Task: estimate the PET-OMat-S (machine-learned potential) result for orthorhombic InNi2TiZrSb in Fdd2, #43.
Answer: Hill-averaged shear modulus G_H 65.27 GPa, modulus of elasticity (Hill average) 165.0 GPa, max. Γ phonon freq. (computed cell) 246.4 cm-1, E_mix (ref. Ti2Ni2InSb and Zr2Ni2InSb, both I-42d) 15.33 meV per atom, isotropic Poisson ratio (VRH) 0.264 and longitudinal sound velocity v_l (polycrystalline) 5.245 km s⁻¹

Q: What does r2SCAN give for monoclinic In4As3PS8Se8 in C2, #5?
A: The computed bandgap is 1.69 eV.